Computed values

SmIrAl6 (P4/mmm) by WC (remark: not the ground state) -> electronic density of states near the Fermi level (within about 0.2 eV) 1.395 states/eV per atom, spin polarization ratio near the Fermi energy 74.70 %, largest local spin magnetic moment μ_spin 5.567 μ_B
Pt3Nb (Pm-3m), +1.5% [001] uniaxial strain, lateral dimensions fixed by HSE06 -> electronic density of states near the Fermi level (within about 0.2 eV) 1.105 states/eV per atom, average vF 3.029 10⁵ m/s
ZnMnLa2As2S2 (P-4m2), (100) plane strained biaxially by +1% by PBEsol+DMFT -> maximum PM-phase persistent d-shell moment 4.580 μ_B, maximum instantaneous local moment of a d shell 4.630 μ_B
CSe2 (carbon diselenide) (P42/mnm) by r2SCAN+D3(BJ) -> density 3.035 g cm⁻³, mean distance to the closest neighbouring atom 1.693 Å, shortest C–X distance (X in the first shell) 1.693 Å, longest C–X distance (X = first-shell neighbor) 1.693 Å